Computed values

amorphous Ta₂O₅-La₂O₃ (molar ratio 73:27)
functional: r²SCAN+rVV10
remark: a learned potential made the glass; this method failed its lab check; its conductivities tend to be low
Allen-Feldman thermal conductivity (600 K): 0.744 W/(m K)

amorphous Hf55Si34Al11 oxynitride with 50% N
functional: r²SCAN+rVV10
remark: a learned potential made the glass; this method failed its lab check; its conductivities tend to be low
Allen-Feldman thermal conductivity (600 K): 0.869 W/(m K)